DFT results

clean Si(001)-2×1, strained by −3.0% in its plane, reaction Ge2H6(g) → GeH3* + GeH3* (dissociative adsorption; the two halves go to facing atoms of two dimer rows) at whichever two nearby dimer atoms give the lowest path (bare Si and bare Si), 2.22 nm² cell; r2SCAN+rVV10 (remark: a state with two lone dangling bonds may have a lower, spin-polarized form); zero-point correction to the reaction energy (from the separated reactants to the product) 0.05 eV